First-principles data

Ga3AlO6 [P21/m] by hybrid DFT (HSE06) → energy of formation -2.25 eV per atom
η-Ni3Ti [P63/mmc] by DFT (r2SCAN) → shear modulus 108 GPa, Young's modulus 277 GPa
(001)-oriented tetragonal Al6Au2Ag2Cu6Co3 surface [I4/mmm] by DFT (r2SCAN) → work function 4.10 eV
LiBa7Ir8F48 [P1] by DFT (r2SCAN) → density 6.21 g/cm³, energy above competing phases 11 meV/atom, cohesive energy 4.43 eV/atom, states at Fermi level 0.30 per eV per atom